{"compound": "CoRuAlSi", "space_group": "Pmma", "method": "r²SCAN", "bulk modulus [GPa]": 228}
{"compound": "La2PbBi", "space_group": "I41/amd", "system": "(001) surface", "method": "RPBE", "remark": "on the La side of (001), next to La and Pb", "barrier to splitting gaseous N2 in RPBE [eV]": 1.14, "energy of N2's fragments side by side in RPBE [eV]": -0.97}
{"compound": "PbSc7In7SnF48", "space_group": "P1", "method": "r²SCAN0", "magnetic moment [μB per atom]": 0.00}
{"compound": "AlB2P3", "space_group": "Cc", "method": "r²SCAN", "calculated band gap [eV]": 1.15}
{"compound": "KCuThS3", "space_group": "Cmcm", "method": "r²SCAN", "shear modulus [GPa]": 17, "Young's modulus [GPa]": 45}
{"compound": "Zn5S3F4", "space_group": "P-4m2", "method": "r²SCAN+rVV10", "calculated band gap [eV]": 2.94}
{"compound": "CdZn19Sn20N40", "space_group": "P-4", "method": "HSE06", "magnetic moment [μB per atom]": 0.00}
{"compound": "Zr8O2N", "space_group": "P-3m1", "method": "r²SCAN", "elongation of the equilibrium shape": 1, "flatness of the equilibrium shape": 1.04, "share of the equilibrium shape on its main form of face [%]": 40, "mean surface energy of the equilibrium shape [J/m²]": 1.55, "formation energy of a 5 nm particle [eV per atom]": -1.158, "sphericity of the equilibrium shape": 0.93}
{"compound": "SrCaZrTiN4", "space_group": "P4mm", "system": "(101) surface", "method": "r²SCAN", "surface energy [J/m²]": 1.22}
{"compound": "W13Mo3S31", "space_group": "R3m", "method": "r²SCAN+rVV10", "density [g/cm³]": 7.07, "energy above competing phases [meV/atom]": 38, "cohesive energy [eV/atom]": 5.62}
{"compound": "La2MgSi2", "space_group": "P4/mbm", "system": "compare: mixture", "method": "PBEsol", "band gap in PBEsol [eV]": 0.00}
{"compound": "LiMg7Hg7TcSe8S8", "space_group": "Pm", "method": "r²SCANh", "formation energy [eV per atom]": -0.87}
{"compound": "KNiO2", "space_group": "I-42d", "system": "ion: O, by: vacancy, directions: 3", "method": "a search for hops corrected in HSE06 (with a learned potential, which alone relaxed some or all structures)", "migration barrier for O by vacancies in all three directions, by HSE06 [eV]": 0.80}
{"compound": "CuFeS2", "space_group": "Pna21", "method": "r²SCAN", "density [g/cm³]": 4.22, "energy above competing phases [meV/atom]": 6, "cohesive energy [eV/atom]": 4.15, "observed": "CuFeS2 (chalcopyrite, I-42d): density 4.35 g/cm³ (from specific gravity)"}
{"compound": "Co3CuAl4", "space_group": "Im-3m", "method": "r²SCAN", "mean surface energy of the equilibrium shape [J/m²]": 1.96, "flatness of the equilibrium shape": 1, "elongation of the equilibrium shape": 1, "formation energy of a 5 nm particle [eV per atom]": -0.256}
{"compound": "IrPd11Au4Sn10Sb6", "space_group": "P-3m1", "system": "(10-10) surface", "method": "LDA", "surface energy [J/m²]": 0.99}
{"compound": "Pt2Ti4N3", "space_group": "P-3m1", "method": "PBEsol", "volume [Å³ per atom]": 11.3}
{"compound": "Al2TeO6", "space_group": "P-31m", "method": "DD-r²SCANH with spin-orbit coupling", "excess of the least direct gap over the band gap by DD-r2SCANH [eV]": 0.00}
{"compound": "CoAsP", "space_group": "Pbca", "method": "the study of doping limits (r²SCAN, against HSE06's band edges)", "p-type doping limit above the valence-band top [eV]": -0.17, "n-type doping limit below the conduction-band bottom [eV]": -0.67}
{"compound": "BaTcO3", "space_group": "P63/mmc", "method": "r²SCAN", "largest atomic moment [μB]": 1.37, "magnetisation [T]": 0.00, "lead of parallel spins over the best other order [meV per magnetic atom]": -254}
{"compound": "KBaSrLaTi4O12", "space_group": "Pmm2", "method": "HSE06", "magnetic moment [μB per atom]": 0.00}
{"compound": "Mg2TiO4", "space_group": "P4122", "system": "O vacancy", "method": "r²SCAN, against HSE06's band edges", "O vacancy's donor level below the conduction-band bottom [eV]": 1.16, "defect's deepest level, from the nearer band edge [eV]": 1.49}
{"compound": "La2Sc2SnSiO", "space_group": "C2/m", "method": "r²SCAN", "volume [Å³ per atom]": 23.1}
{"compound": "LiIn2GaSb2Te2", "space_group": "P-4m2", "system": "V_In^×, In-rich regime", "method": "r²SCAN+rVV10", "formation energy [eV]": 2.84}
{"compound": "Sc3Ti2Ge3", "space_group": "Cmcm", "system": "(130) surface", "method": "r²SCAN", "work function [eV]": 3.71}
{"compound": "Ac4SbSi2O8Br", "space_group": "P21/m", "method": "r²SCAN+rVV10", "bulk modulus [GPa]": 102}
{"compound": "phenacite-type LiZnAsO4", "system": "V_O^×, O-rich regime", "method": "r²SCAN", "formation energy [eV]": 2.96}
{"compound": "LiPtZn2", "space_group": "F-43m", "system": "(100) surface", "method": "r²SCAN+rVV10", "surface energy [J/m²]": 1.35}
{"compound": "AlTiGeO4(AsO4)", "space_group": "P31", "method": "HSE06", "calculated least direct gap [eV]": 5.74, "calculated band gap with spin-orbit coupling [eV]": 5.71, "density [g/cm³]": 3.21, "energy above competing phases [meV/atom]": 55}
{"compound": "AuO2", "space_group": "Pnma", "system": "(201) surface", "method": "r²SCAN+rVV10", "surface energy [J/m²]": 0.73}
{"compound": "ZrVO", "space_group": "P4/nmm", "method": "r²SCAN", "remark": "the magnetic order is undecided", "largest atomic moment [μB]": 0.44, "magnetisation [T]": 0.00, "size of the spin polarisation at Fermi level [%]": 0.00, "lead of parallel spins over the best other order [meV per magnetic atom]": -0.9}
{"compound": "LiBa4BiTe3", "space_group": "Pnma", "system": "(102) surface", "method": "r²SCAN+rVV10", "ionization energy [eV]": 3.68}